Computed values

| crystal | space group | method | net magnetic moment [μB per atom] |
|---|---|---|---|
| TiCo | Pm-3m | optB86b-vdW | 0.4 |